Si(100)-(2×1) with two H atoms per dimer, one at each end, C atom (in C11H21O2; bonded to H and 2 C) of reacted 2,2,6,6-tetramethyl-3,5-heptanedione (enol) (turned into C11H21O2 (with H from the slab, on Si)), adsorption density 0.42 nm⁻² | HSE06 ΔSCF on r2SCAN+rVV10 geometries (remark: its lab check passed, but had no case like this; other products may be lower) | C 1s BE (vs. E_vac of the adsorbate-free surface, one-point calibration to experiment): 288.42 eV
bare (0001) surface of α-Al2O3, C atom (bonded to 3 H and Al, and to Al of the surface; one of 3 alike) of intact adsorbed AlMe3, adsorption density 0.73 nm⁻² | r2SCAN ΔSCF on r2SCAN+rVV10 geometries (remark: its lab check passed, but had no case like this; at best metastable, as a reacted form is lower) | C 1s BE (vs. E_vac of the adsorbate-free surface, one-point calibration to experiment): 289.58 eV